Ca surface vacancy on CrB-structured CaSi(010) with Ca termination, unreconstructed surface, lowest-energy termination by r2SCAN meta-GGA (remark: not checked against measurements; uses lower magnetic states in which it wasn't relaxed) -> Vineyard hopping prefactor ν, [001] direction 9.2 THz, unstable-mode frequency at the saddle point, [001] hop (magnitude) 2.6 THz
Ti vacancy on Si-terminated C49 TiSi2(021), non-reconstructed surface by r2SCAN meta-GGA (remark: not checked against measurements; its lowest form is Si vacancy plus Ti vacancy plus Si adatom; a lower path may exist; another, rearranged cut of this plane is lower; this ideal face wouldn't be stable in equilibrium; an unusually large prefactor, for which the harmonic approximation is untested) -> Vineyard hopping prefactor ν, [100] direction 2400 THz
the Al vacancy on Al-terminated C2/m CuAl(11-1), top atoms shifted to the lowest form found in the cut's own cell, cell with β = 125° by r2SCAN meta-GGA (remark: not checked against measurements; this form of the face wouldn't be stable in equilibrium; the path runs obliquely to this direction) -> Vineyard hopping prefactor ν, [1-10] direction 27 THz, unstable-mode frequency at the saddle point, [1-10] hop (magnitude) 2.5 THz
the Ir vacancy on Ir/Si-terminated MnP-type IrSi(010), ideal cut by r2SCAN meta-GGA (remark: not checked against measurements; the perfect crystal would probably distort at 0 K; a lower path may exist; this ideal face wouldn't be stable in equilibrium; the crystal distorts easily, so it may depend on the cell) -> Vineyard hopping prefactor ν, [100] direction 5.1 THz, unstable-mode frequency at the saddle point, [100] hop (magnitude) 1.9 THz
adsorbed Rh atom on the mixed Rh–Si termination of B20-type RhSi(100), unreconstructed surface, lowest-energy termination by r2SCAN meta-GGA (remark: not checked against measurements; a lower path may exist) -> Vineyard attempt frequency (along the slower of two perpendicular surface axes) 5.0 THz, magnitude of the saddle's imaginary frequency (along the slower of two perpendicular surface axes) 2.2 THz
Al adatom on fcc Al(110), non-reconstructed surface by r2SCAN meta-GGA (remark: not checked against measurements; this ideal face wouldn't be stable in equilibrium) -> Vineyard prefactor for hopping across [-110] 17 THz, ν_imag at the saddle point (magnitude), across [-110] 1.5 THz
the W adatom on bcc W(321), ideal cut by r2SCAN meta-GGA (remark: not checked against measurements; a lower path may exist) -> Vineyard prefactor for hopping across [-111] 11 THz, ν_imag at the saddle point (magnitude), across [-111] 1.5 THz
Pd adatom on the Pd-terminated (10-11) surface of Fe2P-type Pd2Si, unreconstructed surface, lowest-energy termination by r2SCAN meta-GGA (remark: not checked against measurements; the vibrations may not be converged with the k-points; the crystal distorts easily, so it may depend on the cell; may be far off, as the crystal is nearly unstable; the path runs obliquely to this direction) -> Vineyard hopping prefactor ν, [010] direction 1.1 THz
Sc adatom on Al-terminated L12 Al3Sc(110), unreconstructed surface, lowest-energy termination by r2SCAN meta-GGA (remark: not checked against measurements; its lowest form is Sc on Al's site plus Al adatom; uses lower magnetic states in which it wasn't relaxed) -> Vineyard prefactor for hopping across [001] 11 THz, ν_imag at the saddle point (magnitude), across [001] 2.2 THz